Crystal, Symmetry, System, Theory, Result
BaGa2Sn3, P6/mmm, -, GGA-PBEsol, single-crystal elastic constant C11 48.54 GPa; single-crystal elastic constant C12 37.45 GPa; single-crystal elastic constant C13 43.31 GPa; single-crystal elastic constant C33 52.81 GPa; single-crystal elastic constant C44 -2.46 GPa; free-carrier plasma energy averaged over all directions 6.238 eV
Ca₂MgPAs, Cmc2₁, -, GGA-PBEsol, polycrystalline shear wave velocity 3.303 km s⁻¹; elastic-constant Debye temperature T_D 378.5 K
SrZnInAl₂, Imm2, in the SrZnInGa₂ lattice, HISS, computed electronic band gap 0.00 eV
Hf₄Ir₄Bi₃Sb, P4̄3m, -, GGA-PBEsol, G_H 62.97 GPa; VRH Young's modulus 166.3 GPa; highest Γ-point phonon frequency of the simulation cell 186.5 cm^-1; energy relative to the composition-weighted average of HfIrSb and HfIrBi in their F4̄3m forms 2.346 meV per atom; Hill-averaged Poisson ratio 0.320; aggregate compressional wave velocity V_P 4.064 km s⁻¹